Computed values

PBEsol ΔSCF on r²SCAN geometries run on 2H-tungsten(IV) sulfide, nearest-neighbor C_S–Mo_W pair, 2H polytype, at the measured lattice, charge 0, atom: Mo with 1 C at 2.02 Å and 5 S at 2.41 to 2.43 Å, part of the defect (remark: such values missed their lab check, which had only other elements) finished: Mo 3d core-level binding energy shift relative to substitutional Mo on the W site in charge state 0 = -0.17 eV